Simulation summary

diffusion of the Si self-interstitial along the coherent interface of C54 TiSi2(001) with O-terminated α-quartz SiO2(0001) (supercell of 1:1 surface unit cells, 0.1° in-plane rotation, -2.9% and -3.4% strain applied to SiO2, indexed with a < b < c) was studied in r²SCAN (remark: this method missed its lab check; an idealized interface; metastable, as the host can rebuild around the defect), where its segregation energy relative to the same defect in bulk TiSi2 (negative = favourable) equals -1.57 eV.
the gas-phase reaction Ru(MeCp)(dmpd) + NH3 → Ru(dmpd)(NH2) + MeCpH (dmpd: 2,4-dimethylpentadienyl) was studied in PBE0-D3(BJ), where its transition-state imaginary wavenumber (magnitude) equals 936 cm^-1, its internuclear distance of the partially broken N-H bond in the activated complex equals 1.455 Å, its internuclear distance of the partially broken Ru-C bond in the activated complex equals 2.982 Å, its internuclear distance of the partially formed C-H bond in the activated complex equals 1.258 Å and its internuclear distance of the partially formed Ru-N bond in the activated complex equals 2.056 Å.